Simulation summary

crystal	case	functional	remark	shift of the vacuum level by the adsorbate (relative to the adsorbate-free surface) [eV]
amorphous SiO2 with 4.1 OH per nm²	adsorbed product of the step O-H* + O-ZrCl3* → (O)2ZrCl2* + HCl (earlier: ZrCl4 binds at O-H and loses Cl as HCl), coverage 0.69 per nm²	r2SCAN on r2SCAN+rVV10 geometries	one small patch, and a learned potential made the glass; the surface is metastable, as it has a lower form; the product may have lower forms	0.05